DFT results

## rhombohedral CBrAs (R3m, #160), -1.5% biaxial strain in the (0001) plane
rVV10 results
theoretical band gap: 2.42 eV

## monoclinic MgTiS$_{3}$ (C2/c, #15), on the lattice of MgSiS3
HSE06 results
theoretical band gap: 2.26 eV

## cubic Au$_{7}$Al (Fm-3m, #225)
HSE06 results
theoretical band gap: 0.00 eV

## orthorhombic ordered Sc$_{3}$Te$_{0.5}$Se$_{0.5}$ (Amm2, #38), +3% biaxial strain in the (001) plane
LDA results
theoretical band gap: 0.00 eV

## cubic Zr$_{3}$Ni (Pm-3n, #223)
HSE06 results
theoretical band gap: 0.00 eV

## tetragonal Ta$_{2}$Ge (I4/mmm, #139), on the lattice of Ta2Sn
HSE06 results
theoretical band gap: 0.00 eV
experimental value: unstrained Ta2Ge (phase not stated): band gap 0 eV (a metal, no gap)

## tetragonal WNi$_{4}$ (I4/m, #87)
r2SCAN+SOC results
theoretical band gap: 0.00 eV

## tetragonal Cr$_{2}$Mn$_{3}$Al (P4/mmm, #123), +1.5% biaxial strain in the (100) plane, other dimensions held
TM results
theoretical band gap: 0.00 eV

## Ti2Se3 (R-3m)
HSE06 results
theoretical band gap: 0.00 eV

## Ga2InNAs2 (P3m1)
r2SCAN results
theoretical band gap: 0.00 eV

## ZrMn6Ge6 (P6/mmm), spins parallel
PBEsol+SOC results
theoretical band gap: 0.00 eV

## monoclinic Ta$_{3}$CoBi (P2$_{1}$/m, #11), on the lattice of Zr3CoBi
HSE06 results
theoretical band gap: 0.00 eV

## AuCuZn2 (Pmmn), -2.4% biaxial strain in the (001) plane, other dimensions held
HSE06 results
theoretical band gap: 0.00 eV

## monoclinic HfPt$_{2}$Se$_{4}$Te$_{2}$ (Cm, #8), -1% biaxial strain in the (001) plane
HSE06+D3(BJ) results
theoretical band gap: 0.40 eV

## rhombohedral In$_{2}$SnI$_{6}$ (R3, #146)
HSE06+D3 results
theoretical band gap: 2.32 eV

## orthorhombic BaRuN$_{3}$ (Pmc2$_{1}$, #26)
HSE06 results
theoretical band gap: 0.00 eV

## monoclinic Ba$_{2}$SrPbTe$_{4}$ (P2/m, #10)
TPSSh results
theoretical band gap: 2.50 eV

## orthorhombic In$_{5}$GaP$_{4}$Sb$_{2}$ (Pmm2, #25), +1.6% biaxial strain in the (010) plane
PBEsol results
theoretical band gap: 0.00 eV

## orthorhombic BaY$_{2}$Hg$_{4}$ (Immm, #71)
HSE06 results
theoretical band gap: 0.00 eV

## trigonal InAl$_{5}$As$_{3}$P$_{3}$ (P3m1, #156)
B3LYP results
theoretical band gap: 1.94 eV

## monoclinic germanium (C2/m, #12)
HSE06 results
theoretical band gap: 0.74 eV

## TaNbSe8 (P422)
TPSS results
theoretical band gap: 0.00 eV

## rhombohedral CuPdSn$_{6}$ (R-3, #148)
r2SCAN results
theoretical band gap: 0.00 eV

## alpha-tellurium dioxide, +1% biaxial strain in the (001) plane
DD-RSH-CAM results
theoretical band gap: 4.68 eV
experimental value: unstrained TeO2 (α, P41212): optical gap 3.75 eV